Calculated properties

PdCe₂Ge in P2₁/m, monoclinic was studied in BEEF-vdW, where its density of states within about 0.2 eV of the Fermi energy equals 2.527 states/eV per atom, its spin polarization near the Fermi level equals 68.90 % and its max. atomic spin moment m_s equals 0.880 μB.